First-principles data

LaV2F11 in I4/mcm was studied in PBE+U, where its lattice constant a equals 8.807 Å and its lattice constant c equals 10.69 Å.